At the DFT-PBEsol level, Cu4TiTe4 [I-42m] (at 4 GPa) (remark: doubtful) shows a static dielectric constant of 15.
According to DFT-PBEsol, Cs4Pt2S2TeSe [Cm] (at 8 GPa) (remark: doubtful) has a static dielectric constant of 10.
At the DFT-PBEsol level, ordered ZnS$_{0.25}$Se$_{0.5}$Te$_{0.25}$ [I$\bar{4}$2m] (remark: doubtful) shows a static dielectric constant of 11.
At the DFT-r2SCAN level, Bi$_{2}$O$_{2}$S [Pnnm] (at 16 GPa) shows a static dielectric constant of 59.
At the DFT-r2SCAN level, ordered Cs$_{0.75}$K$_{0.25}$HO [P1] shows a static dielectric constant of 11.
At the r2SCAN+D3(BJ) level, LuSnSbO$_{6}$ [P312] shows a static dielectric constant of 12.
At the DFT-PBEsol level, ordered Mg$_{0.25}$Cd$_{0.75}$Se$_{0.25}$Te$_{0.75}$ [Pmm2] (remark: doubtful) shows a static dielectric constant of 11.
According to DFT-r2SCAN, CdSnF$_{6}$ [P312] has a static dielectric constant of 6.
According to DFT-r2SCAN, MgLu$_{2}$SiO$_{6}$ [R$\bar{3}$] has a static dielectric constant of 26.
According to DFT-PBEsol, Be$_{4}$Si$_{3}$CN$_{8}$ [C2] (-2.4% uniaxial strain along [001]) has a static dielectric constant of 9.
At the DFT-PBEsol level, NaBrF$_{2}$ [P6$_{3}$/mmc] (on the lattice of NaClF2) shows a static dielectric constant of 6.
According to DFT-PBEsol, SiSO [I2$_{1}$2$_{1}$2$_{1}$] has a static dielectric constant of 6.